Task: estimate the r2SCAN+rVV10 result for NbO(SeO3)F (P2_1/c).
Answer: crystallographic density D_x 4.29 g/cc, decomposition energy (negative if stable) 4 meV atom⁻¹ and atomisation energy per atom 5.20 eV per atom

Task: estimate the r²SCAN result for Cu2HfO3 (C2/c).
Answer: calculated minimum direct band gap 1.94 eV

Q: What does r²SCAN give for CuIn2WO4 (P2/m)?
A: The crystallographic density D_x is 8.13 g/cc, the decomposition energy (negative if stable) is 82 meV atom⁻¹, the atomisation energy per atom is 5.00 eV per atom and the total density of states (TDOS) at E_F is 0.08 per eV per atom.

Task: estimate the r²SCAN result for LuIrO4 (P21/c).
Answer: magnetic polarization J 0.00 T and magnetic energy difference ΔE = E_other − E_FM (lowest-energy other order) -43 meV per magnetic atom

Task: estimate the r²SCAN result for CaNiPd4 (P-6m2).
Answer: B_0 123 GPa

Q: What does GGA-PBEsol give for SrAu5Al2As (Pmma)?
A: The formation enthalpy is -0.49 eV per atom.

Q: What does r²SCAN give for Mn6Cu2Ga (I4/mmm)?
A: The G-modulus is 54 GPa and the modulus of elasticity is 136 GPa.

Task: estimate the r2SCAN+rVV10 result for BiGaTiS5 (Pnma).
Answer: formation enthalpy -0.91 eV per atom

Q: What does r2SCAN+rVV10 give for Pb2F3 (Pmmn)?
A: The calculated bandgap is 0.00 eV.

Q: What does r²SCAN give for CaZnHf2N4 (R3m)?
A: The magnetization M is 0.00 μB per atom.

Q: What does r²SCAN give for antiperovskite La3AlN?
A: The formation enthalpy is -0.88 eV per atom.

Task: estimate the r²SCAN result for Fe11CoB24 (Cmc2_1).
Answer: crystallographic density D_x 6.07 g/cc, decomposition energy (negative if stable) 52 meV atom⁻¹, atomisation energy per atom 5.81 eV per atom and total density of states (TDOS) at E_F 0.18 per eV per atom

Q: What does r²SCAN give for Sm2Mn2Co15 (R-3m)?
A: The G-modulus is 59 GPa and the modulus of elasticity is 157 GPa.

Task: estimate the r2SCAN0 result for beryllium fluoride (BeF2) (P4_2/nmc).
Answer: formation enthalpy -3.54 eV per atom
Experimentally, BeF2 (phase not stated) has a formation enthalpy of -1051.9 kJ/mol, or -3.6341 eV/atom (298 K).

Q: What does r2SCAN+rVV10 give for LaMn2SnBi5 (P21/m)?
A: The cell volume per atom is 28.6 Å³/atom.

Task: estimate the PBEsol+DMFT at 600 K with a fixed double counting result for MoCrGa8 (Pm-3m) (double counting: fixed, bands: pbesol, kelvin: 600).
Answer: magnetic-ion contribution to the states at the poorer edge of the DMFT gap (0 if there is no gap or a wide band sets it) 0.00 %